When GaBNP (P3m1) (+3% biaxial strain in the (0001) plane) is calculated with CHGNet 0.3.0 (machine-learned potential), the energy relative to the unstrained cell is 12.42 meV/atom and the mean in-plane stress, positive in tension is 4.875 GPa. We ran PBEsol on In (I4/mmm) (+2.4% uniaxial strain along [100], other dimensions held) (remark: doubtful) and found that its energy relative to the unstrained cell is 1.654 meV/atom. When BeZn2S2Se (P3m1) (+3% biaxial strain in the (0001) plane) is calculated with PET-OMat-S (machine-learned potential), the energy relative to the unstrained cell is 14.61 meV/atom and the mean in-plane stress, positive in tension is 3.821 GPa. We ran PBE+D3 on hcp Mg (P6_3/mmc) (+1.5% biaxial strain in the (0001) plane) (remark: doubtful) and found that its energy relative to the unstrained cell is 2.641 meV/atom. We ran PBEsol on hexagonal Li3P (P6_3/mmc) (-2% biaxial strain in the (0001) plane) and found that its energy relative to the unstrained cell is 5.326 meV/atom and its mean in-plane stress, positive in tension is -2.774 GPa. We ran PET-OMat-S+D3(BJ) (machine-learned potential) on Ca2PI (R-3m) (-0.8% biaxial strain in the (11-20) plane) and found that its energy relative to the unstrained cell is 0.903 meV/atom and its mean in-plane stress, positive in tension is -0.639 GPa. When Li (Im-3m) (-1.5% biaxial strain in the (001) plane) is calculated with PET-MAD-S 1.6 (machine-learned potential), the energy relative to the unstrained cell is 0.167 meV/atom and the mean in-plane stress, positive in tension is -0.053 GPa. We ran PET-OMat-S (machine-learned potential) on NiSi2 (Fm-3m) (-2.25% uniaxial strain along [001]) and found that its energy relative to the unstrained cell is 1.780 meV/atom and its uniaxial stress, positive in tension is -1.936 GPa.